Computed values

Within PBEsol, HgPd3O6 (Cmmm) is found to have a V/N of 12 A^3/atom.

Within r²SCAN, AlGa2BP4 (Amm2) (-4.5% axial strain in the [010] direction) (remark: doubtful) is found to have a mean high-frequency relative permittivity of 9.325 and a n_avg (long-wavelength limit, mean over directions) of 3.054.

Ni2FeTe3 (R-3c) was studied in SevenNet-0 (machine-learned potential), where its E_form equals -0.2 eV per atom.

ScZnIn2 (P4/mmm) was studied in PET-OMAD-S (machine-learned potential), where its compression modulus equals 72 GPa.

wurtzite MgTe (P63mc) was studied in PBEsol, where its total-energy difference E − E_R3m equals -0.84 meV/atom.

Within r²SCAN, ordered Mg0.2Cd0.8S0.4Se0.6 (R3m) (-3% axial strain in the [0001] direction) (remark: without LO-TO splitting) is found to have a maximum zone-center phonon frequency (no LO-TO splitting) of 324 cm^-1.

ordered Mg0.25Zn0.75S0.25Te0.75 (Pmm2) was studied in PBEsol, where its conduction-band effective mass equals 0.13 mₑ.

Within PBEsol, Sc3LuS4F4 (I4mm) ((110)-plane biaxial strain: +2.25%, cell clamped out of plane) is found to have an E(ε) − E(0) of 11.57 meV/atom and an average in-plane stress (tensile positive) of 5.571 GPa.

Within PBEsol, ordered ScSe0.5S0.5 (R-3m) is found to have a V/N of 18 A^3/atom.

Al3CuRu2W2 (P4mm) was studied in PET-MAD-S 1.6 (machine-learned potential) (remark: without LO-TO splitting), where its maximum zone-center phonon frequency (no LO-TO splitting) equals 354 cm^-1.

Within PET-MAD-S 1.6 (machine-learned potential), pyrite-type SnO2 (Pa-3) (+0.5% uniaxial strain along [111]) (remark: without LO-TO splitting) is found to have a maximum zone-center phonon frequency (no LO-TO splitting) of 660 cm^-1. In experiments on unstrained SnO2 (rutile, P42/mnm), the highest zone-centre phonon is 776 cm⁻¹ (single crystal, B2g, Raman).

rhenium (Pm-3n) was studied in PBEsol, where its DOS within ~0.2 eV of EF equals 1.035 states/eV per atom.

Within PBEsol, HgInI (F-43m) is found to have a hole effective mass (harmonic mean over directions) of 0.204 mₑ, an elastic stiffness coefficient c11 of 24.50 GPa, an elastic stiffness coefficient c12 of 14.15 GPa and an elastic stiffness coefficient c44 of -1.45 GPa.

Ta3V2W (Cmmm) was studied in r2SCAN+SOC, where its DOS within ~0.2 eV of EF equals 1.260 states/eV per atom.

AlHf4N2Te (P-6m2) was studied in PBEsol, where its DOS within ~0.2 eV of EF equals 0.396 states/eV per atom, its Hill shear modulus equals 95.17 GPa, its Hill Young's modulus EH equals 238.4 GPa, its elastic stiffness coefficient c11 equals 270.2 GPa, its elastic stiffness coefficient c12 equals 81.40 GPa and its elastic stiffness coefficient c13 equals 118.0 GPa.

Within HSE06+D3(BJ), SnTaS3Te (P3m1) is found to have a softest optical mode frequency at q = 0 (negative if unstable) of 16.86 cm^-1.

NiV2 (Fmmm) (under biaxial strain of -1% in the (010) plane) was studied in MEAM (force field) (remark: doubtful: it relaxed to a cell whose proportions differ from the given one's by over 8%), where its V/N equals 13 A^3/atom.

Within LDA, PbCdAg2Te4 (I-42m) is found to have a DOS within ~0.2 eV of EF of 0.282 states/eV per atom.

TiHf2CN2 (I4/mmm) was studied in HSE06, where its theoretical band-gap energy equals 0.0 eV.

Within PBEsol, Sc2LiGa3 (P3m1) is found to have a V/N of 17 A^3/atom.

Within PBEsol+D3(BJ), Cd3Hg2Se5 (R3m) (+1% biaxial strain in the (10-10) plane, other dimensions held) is found to have an E(ε) − E(0) of 2.206 meV/atom and an average in-plane stress (tensile positive) of 1.195 GPa.

YScIn2N4 (R-3m) (at 5 GPa) was studied in HSE06, where its theoretical minimum direct energy gap equals 3.351 eV.

VTi3CN3 (P4mm) was studied in PBEsol, where its V/N equals 9 A^3/atom.

Within PBEsol, Ru6TaW (P-6m2) is found to have a compression modulus of 321 GPa.

Within EAM (force field), TaMoNiAl (F-43m) is found to have a softest optical mode frequency at q = 0 (negative if unstable) of 154.4 cm^-1.

Within r²SCAN, ordered Cd0.5Zn0.5Se0.5Te0.5 (Pmm2) (under biaxial strain of +3% in the (001) plane) is found to have a V/N of 29 A^3/atom.

ordered In0.5Ga0.5P0.75Sb0.25 (Cmm2) was studied in r²SCAN, where its theoretical band-gap energy equals 0.4 eV.

Mn2CaAs2 (P2_1/m) was studied in PBEsol (remark: doubtful), where its E_form equals -0.5 eV per atom.

Within PBEsol, RbPTe3 (Immm) is found to have a DOS within ~0.2 eV of EF of 0.402 states/eV per atom.

Within HISS+SOC, Pb3S2Se (C2/c) (under biaxial strain of -1.6% in the (001) plane) (remark: doubtful: the gap is so narrow that the bands may be crossed or inverted) is found to have a theoretical band-gap energy of 0.1 eV.

Within LAK, MgLaNi2P2 (P-3m1) is found to have a DOS within ~0.2 eV of EF of 0.472 states/eV per atom.

LiNi5 (P4/mmm) was studied in r²SCAN, where its softest optical mode frequency at q = 0 (negative if unstable) equals 88.09 cm^-1.